Simulation summary

boron impurity at the CSL Σ5 (210)[001] symmetric tilt boundary in fcc rhodium, one solute atom per 0.81 nm² / RPBE (remark: only its sign in r2SCAN was checked against measurements) / Rice-Wang change in cleavage work per impurity atom (negative when embrittling), impurity left in place on cleavage: 0.47 eV
o-phase Hf0.5Zr0.5O2(100) on an amorphous SiO2 layer, Zr atom (bonded to 7 O at 2.02 to 2.31 Å; 2.2 Å from the defect's centre; 6.3 Å into the orthorhombic Hf0.5Zr0.5O2 from the interface) at an O vacancy (charge +2; 5.7 Å into the orthorhombic Hf0.5Zr0.5O2 from the interface) in a stack / r2SCAN ΔSCF on HSE06 geometries (remark: atoms' shifts narrowly missed their lab check; one small model of the interface; the alloy is an ordered stand-in; atoms move off their sites; the defect has rebonded away from its first site) / core-level Zr 3d binding-energy shift (relative to the mean line inside the orthorhombic Hf0.5Zr0.5O2 without the defect): 0.44 eV
MoSi2 [I4/mmm], C11b structure, in compression along [100], other stresses relaxed / r²SCAN (remark: past the first instability in r2SCAN) / deformation energy (12% compressive strain): 261.6 meV per atom / deformation energy (14% compressive strain): 356.6 meV per atom / deformation energy (15.1% compressive strain): 414.3 meV per atom / deformation energy (16% compressive strain): 460.3 meV per atom / deformation energy (16.2% compressive strain): 462.4 meV per atom / deformation energy (16.5% compressive strain): 467.6 meV per atom
Hf-doped ZnO (P63mc, 6.25% of Zn sites substituted, 2.6×10²¹ cm⁻³), periodic array of neutral dopants, at the undoped r2SCAN lattice, no spin-orbit coupling / HSE06 on r2SCAN geometries (remark: not checked against measurements) / EF − E_CBM: 2.538 eV
wurtzite GaN with Be on 8.33% of the cation sites and O on 8.33% of the anion sites, stress-free, one quasi-random Ga44Be4N44O4 cell, lowest unconstrained path found for polarization reversal in 48 formula units / GGA-PBEsol (remark: not checked against measurements) / barrier height for polarization switching: 107.2 meV per formula unit
fluorine-on-oxygen substitutional defect in amorphous indium-gallium-zinc oxide (In:Ga:Zn molar ratio of 3:1:1), at an O site originally bonded to In at 2.12 Å, In at 2.24 Å, In at 2.34 Å, In at 2.37 Å / HISS (remark: a learned potential made the glass; not checked against measurements; one site in one model; the ion has left its site, so it's more like an interstitial near a neutral vacancy; a lower form of another sort isn't counted) / (+/-) charge transition level below the CBM: -0.85 eV
single Ru adatom on Mo(110) covered by one pseudomorphic Ta layer / transition-state theory on PBEsol with r2SCAN+rVV10's prefactor (remark: not checked against measurements; the added element's arrangement is assumed) / single-path hopping rate in the most favorable direction at 25 °C: 1.2 s⁻¹ / single-path hopping rate in the most favorable direction at 100 °C: 350 s⁻¹ / single-path hopping rate in the most favorable direction at 250 °C: 220000 s⁻¹ / single-path hopping rate in the most favorable direction at 400 °C: 7.7e+06 s⁻¹
bare Si(111), with adatoms and rest atoms (2×2), surface Si atom (bonded to 4 Si; 1.8 Å below the surface's top heavy atom; one of 9 alike) / r2SCAN ΔSCF on r2SCAN+rVV10 geometries (remark: the real surface's full reconstruction is left out) / silicon 2p3/2 ionisation energy referred to the vacuum level and calibrated against one measured line: 104.14 eV / Si 2p3/2 core-level shift with respect to the substrate line: 0.06 eV / Si 2p3/2 core-level shift excluding final-state screening, relative to the same line of the substrate: 0.07 eV / final-state contribution to the Si 2p3/2 core-level shift relative to the substrate peak: -0.01 eV